When neutral antisite Te on the Ge sublattice (Te_Ge) (site 4 of 4) in ordered Sn0.2Ge0.8Se0.6Te0.4 [No. 8] (30-atom cell) is calculated with DFT (PBEsol), the computed ε(lowest unoccupied) − ε(highest occupied) is 0.000 eV.

When PtTa4 [No. 87] is calculated with DFT (PBEsol), the bulk modulus K is 230 GPa.

When Ti2Cr2C3 [C2/m] is calculated with SevenNet-0 (machine-learned potential), the average volume per atom is 11 Å^3/atom.

When PdTa5 [No. 65] is calculated with r2SCAN meta-GGA, the DOS near EF (about ±0.4 eV) is 0.859 states/eV per atom.

When In4Mo2Sc [No. 139] is calculated with DFT (PBEsol), the bulk modulus K is 123 GPa.

When a neutral Ce vacancy defect (v_Ce) in PtCeBa2O6 [No. 225] (40-atom cell) is calculated with r2SCAN meta-GGA (remark: doubtful), the total magnetization of the cell is 4 Bohr magnetons.

We ran HSE06 hybrid DFT on the Al2CuNiRu(110) surface [No. 107] (6.3 Å film) and found that its computed band gap is 0.0 eV.

When the Ga2Y4O(100) surface [No. 139] (4.5 Å film) is calculated with r2SCAN+D3(BJ) (remark: doubtful: the gap is so narrow that the bands may be crossed or inverted), the computed band gap is 0.0 eV.

When Pb substituting for Te (Pb_Te) (next to 3 As) in Ge2As2Te5 [No. 164] (20% Pb) is calculated with MGGAC, the computed ε(lowest unoccupied) − ε(highest occupied) is 0.000 eV.

We ran MACE-MPA-0 (machine-learned potential) on In2CoSc3 [No. 123] and found that its lowest zone-centre optic mode frequency (negative when imaginary) is 64.90 cm⁻¹.

When the (110) surface of Ti3Ru [P4/mmm] (8.6 Å film) is calculated with rVV10 (remark: doubtful: it includes the strain energy of another functional's geometry), the surface energy γ is 2.1 J m-2.

We ran r2SCAN meta-GGA on ZrSc5P6 [No. 12] and found that its unit-cell parameter a is 6.501 Å, its unit-cell parameter b is 11.26 Å, its lattice parameter c is 6.501 Å, its ρ is 3.716 g/cc, its average nearest-neighbor distance ⟨dNN⟩ is 2.652 Å and its conventional-cell β is 109.5 degrees.

When W6Ti [No. 166] is calculated with vdW-DF3-opt2, the DOS near EF (about ±0.4 eV) is 0.470 states/eV per atom.

When SrSn2As2 [R-3m] is calculated with HISS+SOC (remark: doubtful: so small a gap may close between the k-points), the computed band gap is 0.1 eV.

When the (010) surface of Sc3TaNb2C6 [C2/m] (14.3 Å film) is calculated with rev-vdW-DF2, the DOS near EF (about ±0.2 eV) is 0.258 states/eV per atom.

When Al2SrBa2As4 [No. 12] is calculated with HSE06 hybrid DFT, the unit-cell parameter a is 16.40 Å, the unit-cell parameter b is 4.187 Å, the lattice parameter c is 7.955 Å, the ρ is 4.665 g/cc, the average nearest-neighbor distance ⟨dNN⟩ is 2.715 Å and the conventional-cell β is 111.1 degrees.